Simulation summary

PET-OMat-S (machine-learned potential) run on tetragonal MgCd6ZnS8 (P-42m), at 1 GPa finished: cell volume per atom = 25 Å^3/atom